Simulation summary

* substitutional ruthenium impurity at the Σ5 (210)[001] symmetric tilt grain boundary in face-centered cubic copper, uniaxial tensile strain along the GB normal at 0 K with fixed transverse dimensions, one ruthenium atom per 0.14 nm² of GB, bicrystal of 30 sites, 3.6 Å wide at its narrowest, 12 Å between GBs, strain measured from the undoped bicrystal's length: r2SCAN maximally elongated Cu–Cu bond length at maximum stress 3.26 Å, maximum cavity radius at peak stress, measured to the closest nucleus 2.3 Å, maximum transverse slip between neighbouring atoms at the ideal strength point 0.2 Å